Calculated properties

single F-for-O substitution in an amorphous oxide with cation composition In:Ga:Zn = 3:2:1 by HISS (remark: a learned potential made the glass; not checked against measurements; some of the neutral vacancies are shallow in r2SCAN, and may ionise in a larger cell) -> standard deviation over sites of the Fermi level, counted upwards from the conduction band minimum, at which the ion takes two electrons and parts into a neutral O vacancy and a distant ion (charge +1) 0.19 eV
Cl_O defect in a-In-Ga-O (In/Ga = 3/1) by DFT-HSE06 (remark: a learned potential made the glass; not checked against measurements; the sites that gave a value needn't be typical; some of the neutral vacancies are shallow in r2SCAN, and may ionise in a larger cell) -> standard deviation over sites of the Fermi level, counted upwards from the conduction band minimum, at which the ion takes two electrons and parts into a neutral O vacancy and a distant ion (charge +1) 0.25 eV
substitutional fluorine impurity (F_O) in low-density (4.75 g cm⁻³) amorphous InGaZnO4 by DFT-HSE06 (remark: a learned potential made the glass; not checked against measurements) -> standard deviation over sites of the Fermi level, counted upwards from the conduction band minimum, at which the ion takes two electrons and parts into a neutral O vacancy and a distant ion (charge +1) 0.25 eV